Simulation summary

At the DFT-LDA level, monoclinic AuAgBaSiSe4 (C2, No. 5) shows an energy of mixing from BaAu2SiSe4 and BaAg2SiSe4 in the I222 structure of 0.629 meV/atom.